{"compound": "gadolinium- and fluorine-doped tetragonal HfO₂ (space group P42/nmc) with Gd on 3.12% of the cation sites and F on 1.56% of the anion sites", "system": "relaxed lattice parameters and positions (zero stress), one Hf₃₁GdO₆₃F SQS, no configurational averaging", "method": "HSE06 on r²SCAN+rVV10 geometries", "remark": "not checked against measurements; 4f levels left out", "ΔE_HOMO relative to the polar Pca2_1 phase, aligned at the anions [eV]": -0.11, "conduction-band offset relative to the polar Pca21 phase (anion-aligned) [eV]": 0.09}
{"compound": "perovskite NdAlO3", "system": "stress-free, space group R-3c, pseudocubic axes a ≤ b ≤ c, single domain at 0 K and fixed strain", "method": "r²SCAN+rVV10 with PBEsol's Born charges and ε∞", "remark": "functionals give different space groups", "static dielectric constant along a": 22.9, "static dielectric constant along b": 23.0, "ε_c(0)": 23.0}
{"compound": "gas-phase electron-impact dissociative ionization MoO₂(OH)₂ + e⁻ → O⁺ + MoO(OH)₂ + 2e⁻", "method": "PBE0-D3(BJ)//ωB97X-D3(BJ)", "remark": "not checked against measurements; a ground state's spin is unsure", "thermochemical onset at 0 K [eV]": 20.19}
{"compound": "Sc-doped zinc-blende GaN (41.7% of cations replaced)", "system": "relaxed lattice parameters and positions (zero stress), one Ga₂₈Sc₂₀N₄₈ SQS, no configurational averaging", "method": "DFT-LDA", "a lattice parameter [Å]": 4.601}
{"compound": "amorphous ternary oxide containing gallium and zinc in a mole ratio of 2 to 1", "system": "O atom (bonded to 2 Ga and 1 Zn at 1.83 to 2.16 Å), pristine structure from quench run 1", "method": "LAK on r²SCAN geometries", "remark": "such values missed their lab check; a learned potential made the glass", "C_Q(¹⁷O) [MHz]": 3.58}
{"compound": "amorphous ternary oxide containing indium and gallium in a mole ratio of 1 to 5", "system": "O atom (neighbours Ga at 1.85 Å (which has 4 O), Ga at 1.99 Å (5 O), In at 2.15 Å (6 O); 2.32 Å from the defect) at interstitial H (charge -1; as H on metal; nearest metals Ga at 1.6 Å, Ga at 2.0 Å, Ga at 2.4 Å, In at 3.1 Å and Ga at 3.2 Å)", "method": "r²SCAN ΔSCF", "remark": "not checked against measurements; a learned potential made the glass; usually not the lowest form at this charge; without the cell's charged background, about 0.2 eV higher per unit of positive charge", "O 1s core-level shift (CLS) from the mean O binding energy in the pristine film [eV]": -1.20}
{"compound": "hexagonal La₂O₃(0001) surface with a hydroxyl density of 10.0 OH/nm²", "system": "aniline adsorbed, 1.20 nm² supercell", "method": "r²SCAN+rVV10", "remark": "includes a rearrangement of the surface; the slab has a lower form; the surface has many forms, and lower ones may exist", "shift in the slab cell's dipole moment caused by adsorption (positive end towards vacuum counted as positive) [e Å]": 0.01, "zero-point energy correction to the adsorption energy [eV]": 0.04, "harmonic-limit adsorption entropy at 250 °C, 1 bar [J/(mol K)]": -185}
{"compound": "alpha-N₄Si₃", "space_group": "P31c", "system": "silver dopant on a silicon site (AgSi), Wyckoff position 6c, coordinated by 4 N at an average distance of 1.74 Å", "method": "DD-RSH-CAM", "remark": "less sure for a partly filled d or f shell", "(2-/3-) triple acceptor level above the valence band [eV]": 4.05, "(2-/3-) triple acceptor level below the conduction band [eV]": 3.20}
{"compound": "SiCl₄ adsorbate on IrSi(011) with Si termination, indexed with axes b < a < c", "method": "optB88-vdW//rev-vdW-DF2", "remark": "the same calculation in rev-vdW-DF2 missed its lab check on binding energies", "harmonic ΔG_ads at 200 °C, 10 Pa [eV]": 0.63, "harmonic ΔG_ads at 300 °C, 10 Pa [eV]": 0.86, "harmonic ΔG_ads at 400 °C, 10 Pa [eV]": 1.08}
{"compound": "Al₃Sc", "space_group": "Pm3̄m", "system": "0.2 at.% Al-rich", "method": "r²SCAN + transition-state theory with r²SCAN vibrations", "remark": "this method missed its lab check on diffusion in compounds; a lower path may exist", "Arrhenius activation energy of the mass-transport diffusion coefficient of complete formula units (not a tracer coefficient) at 300 °C [eV]": 3.60, "log10 of the mass-transport (not tracer) diffusion coefficient of whole formula units in cm²/s at 100 °C": -49.2, "log10 of the mass-transport (not tracer) diffusion coefficient of whole formula units in cm²/s at 300 °C": -32.2, "log10 of the mass-transport (not tracer) diffusion coefficient of whole formula units in cm²/s at 400 °C": -27.5, "D_0 for net transport of whole formula units (not tracer) [cm²/s]": 0.3, "activation volume for net-transport (non-tracer) diffusion of whole formula units [atomic volumes]": 1.47}
{"compound": "c-Si", "system": "aluminum–gold complex (AlSi–AuSi), charge -1, spin 1/2, about Cs symmetry, nucleus: Al with 3 Si at 2.43 to 2.44 Å and 1 Au at 2.53 Å, part of the defect, 3.77 Å from the atom with the most spin", "method": "PBEsol on HSE06 geometries", "²⁷Al quadrupolar coupling constant [MHz]": 13.9, "∫(ρ↑ − ρ↓) dV over the atom's Voronoi cell [electrons]": 0.018}
{"compound": "clean RuAl(110)", "system": "surface Ru atom (bonded to 6 Al and 4 Ru, and to S of the adsorbate; 0.2 Å above the adsorbate-free surface's top heavy atom; one of 2 alike) beside reacted SF4 (split into FS (on Ru), F (on Al) and 2 × F (on Al and Ru)), coverage 1.00 × 10¹⁴ cm⁻²", "method": "PBEsol ΔSCF on r²SCAN+rVV10 geometries", "remark": "its lab check passed, but had no case like this; its calibration, in a metal, may not carry over; other products may be lower", "Ru 3d5/2 core-electron binding energy (CEBE) from E_F on a scale anchored to one measured line [eV]": 279.07}
{"compound": "non-crystalline In–Ga–Zn oxide with [In]:[Ga]:[Zn] = 2:3:1", "system": "O atom (bonded to 2 In and 2 Zn; 3.78 Å from the defect) at an O vacancy (charge 0; the missing O was bonded to 2 In, 1 Ga and 1 Zn; nearest metals Ga at 1.6 Å, In at 1.7 Å, Zn at 2.1 Å, In at 2.5 Å and In at 3.5 Å)", "method": "HSE06 on r²SCAN geometries", "remark": "such values missed their lab check; a learned potential made the glass", "C_Q(¹⁷O) [MHz]": -1.87}
{"compound": "YAu2Si2", "space_group": "I4/mmm", "method": "r²SCAN + spin-orbit coupling + Boltzmann transport", "remark": "the same calculation in r2SCAN missed its lab check", "electrical resistivity due to phonon scattering at 373 K, current along a [uOhm cm]": 26.7, "electrical resistivity due to phonon scattering at 373 K, current along c [uOhm cm]": 25.2, "directionally averaged electron-phonon resistivity at 373 K [uOhm cm]": 26.2}
{"compound": "clean amorphous InGaZnO₄ surface", "system": "surface In atom (bonded to 3 O, and to Ru of the adsorbate; 0.7 Å below the adsorbate-free surface's top heavy atom) beside intact adsorbed RuCp2, coverage 0.86 × 10¹⁴ cm⁻²", "method": "r²SCAN+rVV10", "remark": "one small patch, and a learned potential made the glass; a bond of the surface opens", "In-O bond length (min) [Å]": 2.01, "length of the longest indium–oxygen bond [Å]": 2.09, "length of the In-Ru bond to the adsorbed species [Å]": 2.82}
{"compound": "reaction ClF₄(g) + e⁻ → ClF₃⁻(g) + F(g)", "method": "ωB97M-V//ωB97X-D3(BJ)", "remark": "not checked against measurements", "thermochemical onset at 0 K [eV]": -2.95}
{"compound": "gaseous c-C4H7F", "system": "name: fluorocyclobutane", "method": "ωB97M-V//ωB97X-D3(BJ)", "vertical ionization potential [eV]": 11.12, "adiabatic ionization energy [eV]": 9.86}
{"compound": "gaseous MoBr4", "system": "name: molybdenum tetrabromide", "method": "ωB97M-V//ωB97X-D3(BJ)", "Mo(4d) character of the hole left by vertical ionisation [%]": 58, "Br(4p) character of the hole left by vertical ionisation [%]": 40, "hole-orbital RMS radius (vertical ionisation) [Å]": 1.9}
{"compound": "amorphous SiO2 with 4.1 OH per nm²", "system": "reaction O-[C3H9Si]* + ZrCl4 → O-ZrCl3* + [C3H9Si]Cl at a full inhibitor layer of (dimethylamino)trimethylsilane (bound by SiMe3(NMe2) + H* → SiC3H9* + C2H7N; 2.8 per nm²), less one molecule per cell,, 1.45 nm² cell, gas at 10 Pa", "method": "transition-state theory on r²SCAN+rVV10", "remark": "not checked against measurements; one patch of a glass that a learned potential made; the slab has a lower form; with estimated vibrations", "log₁₀ of the net reaction rate per surface site (s⁻¹) at 150 °C, side reactions ignored": -9.1, "log₁₀ of the net reaction rate per surface site (s⁻¹) at 250 °C, side reactions ignored": -7.4, "log₁₀ of the net reaction rate per surface site (s⁻¹) at 350 °C, side reactions ignored": -6.3}
{"compound": "NiSi₂(331) slab", "space_group": "Fm3̄m", "system": "outer planes as cut: Si/Si/Ni/Si at depths of 0.0/0.6/0.9/1.2 Å", "method": "r²SCAN+rVV10//rev-vdW-DF2", "remark": "not checked against measurements", "work function φ [eV]": 5.06, "experiment": "NiSi2 (Fm-3m): work function = 5.03 eV"}
{"compound": "Mo_5 cluster on the bare TiN(111) surface with Ti as the outermost layer", "system": "unreacted with the surface", "method": "r²SCAN+rVV10", "remark": "this method missed its lab check; the program warned about an electronic state; the slab's magnetism may be an artefact", "energy of the heaped or upright form less the flat-lying form [eV]": 1.33}
{"compound": "bare AlN(10-10)", "system": "surface N atom (bonded to 3 Al, and to Ga of the adsorbate; 0.1 Å above the adsorbate-free surface's top heavy atom) beside intact adsorbed GaMe3, coverage 1.08 per nm²", "method": "r²SCAN on r²SCAN+rVV10 geometries", "remark": "partly dissociated, with a bond stretched by over 18%; at best metastable, as a reacted form is lower", "Bader atomic charge q(N) in the electronic ground state [e]": -2.21, "Bader atomic charge q(N) in the core-hole final state, hole charge counted [e]": -1.68}
{"compound": "initially bare MgO(100), after adsorbing 2.8 HCl per nm²", "system": "removal of one surface atom as MgCl2(g), 1.41 nm² cell", "method": "rev-vdW-DF2//r²SCAN+rVV10", "remark": "not checked against measurements; a rebuilt layer, which a real surface needn't reach; an upper bound", "lowest-energy removal cost among the sites examined, any ligands taken off the surface [eV]": 2.44}
{"compound": "Ge", "space_group": "Fd3̄m", "system": "primary knock-on germanium atom, 144-atom simulation box at 0 K, one trajectory at recoil energy 17.2 eV, 4 bonded Ge neighbours, knock-on along [-1 -0.52 -0.09] at 43° to the direction towards one of them, Ge atom 3.8 Å forward along the recoil axis and 1.2 Å off it", "method": "r²SCAN molecular dynamics", "E_kin of the PKA at 6.33 fs [eV]": 16.20, "E_kin of the PKA at 8.05 fs [eV]": 15.62, "E_kin of the PKA at 11.58 fs [eV]": 14.19, "E_kin of the PKA at 19.24 fs [eV]": 11.37, "E_kin of the PKA at 27.63 fs [eV]": 10.16, "E_kin of the PKA at 41.17 fs [eV]": 7.90}
{"compound": "gas-phase reaction Sb(OiPr)3 → SbH(OiPr)2 + Me2CO", "method": "CCSD(T)//PBE0-D3(BJ)", "remark": "not checked against measurements", "enthalpy of reaction at 298 K [kJ mol⁻¹]": 111.7}
{"compound": "Ir(111) with adsorbed AlH₃", "method": "rev-vdW-DF2", "remark": "a bond is so stretched that an adsorbate may be little more than its pieces", "closest Al(ads)–Ir(surf) contact [Å]": 2.46, "closest H(ads)–Ir(surf) contact [Å]": 1.63, "Al–H bond distance in the adsorbate [Å]": 1.58}
{"compound": "solution-phase Si–Br scission by NH₃ (halogen-etched silicon model cluster Si(SiH₃)₃–Br, water as solvent)", "system": "3 additional explicit H₂O, etchant at 1 mol L⁻¹, associative reaction path", "method": "ωB97M-V/C-PCM//B3LYP-D4", "remark": "this method missed its lab check; the change with temperature is unreliable", "base-10 logarithm of the per-bond Eyring rate in s⁻¹ at 80 °C and an etchant concentration of 1 mol L⁻¹": 4.6}
{"compound": "C2/m β-Ga₂O₃ with 4.17% Hf-for-Ga substitution (1.6×10²¹ dopants per cm³)", "system": "neutral dopant in a periodic supercell, site coordinated by 6 O, undoped r2SCAN lattice parameters, C_s site symmetry, without SOC", "method": "TASK on r²SCAN geometries", "remark": "not checked against measurements", "electron Fermi energy (E_F − E_c) with the donors replaced by host atoms and their electrons compensated by jellium [eV]": 1.288}
{"compound": "wurtzite GaN with Ca on 8.33% of the cation sites and Hf on 8.33% of the cation sites", "system": "(0001) film at 0% biaxial strain, one quasi-random Ga40Ca4Hf4N48 cell", "method": "GGA-PBEsol", "remark": "not checked against measurements", "kt² [%]": 3.6}
{"compound": "two-atom system of uncharged Si and Te in free space", "system": "lowest electronic state found, classical scattering, repulsive part of the potential, vs. center-of-mass energy", "method": "scalar-relativistic ωB97M-V", "remark": "not checked against measurements", "momentum transfer cross-section σ_mt at a collision energy of 100 eV [Å²]": 4.16, "momentum transfer cross-section σ_mt at a collision energy of 300 eV [Å²]": 2.45, "momentum transfer cross-section σ_mt at a collision energy of 1000 eV [Å²]": 1.26, "momentum transfer cross-section σ_mt at a collision energy of 3000 eV [Å²]": 0.598}
{"compound": "Mo(110) slab with a p(2×1) array of O adatoms in threefold-coordinated hollows (½ monolayer)", "system": "surface Mo atom (bonded to 2 O and 10 Mo, and to Cl of the adsorbate; 1.1 Å below the adsorbate-free surface's top heavy atom; one of 2 alike) beside reacted MoCl5 (split into Cl4Mo (on Mo and O) and Cl (on Mo)), coverage 0.89 × 10¹⁴ cm⁻²", "method": "PBEsol ΔSCF on r²SCAN+rVV10 geometries", "remark": "its lab check passed, but had no case like this; other products may be lower", "Mo 3d5/2 core-electron binding energy (CEBE) from E_F on a scale anchored to one measured line [eV]": 228.20, "Mo 3d5/2 core-level shift with respect to the substrate line [eV]": 0.30}
{"compound": "gas-phase reaction ZrMe(NMe2)3 → Zr(NMe2)3 + Me", "method": "a collision-limit estimate on r²SCAN-D4//PBE0-D3(BJ)", "remark": "not checked against measurements", "maximum possible log10 k∞ at 200 °C, k∞ in s⁻¹": -13.4, "maximum possible log10 k∞ at 300 °C, k∞ in s⁻¹": -7.9, "maximum possible log10 k∞ at 400 °C, k∞ in s⁻¹": -4.1}